Computed values

Crystal, System, Functional, Remark, q_Bader(reacting Si) at the TS [e], q_Bader(reacting Cl) at the TS [e]
"SiO₂(101) (α-cristobalite, 4.9 single silanols/nm²)", "reaction O-Si(SiCl3)Cl2* + glycol → O-Si(SiCl3)Cl(OCH2CH2OH)* + HCl (co-reactant's ligand exchange; following O-H* + Si2Cl6 → O-Si(SiCl3)Cl2* + HCl; the grafted Si is bonded to one O of the surface; SiCl3 = trichlorosilyl), lateral cell size 1.63 nm²", r²SCAN+rVV10, charges from the smooth valence density, 2.43, -0.73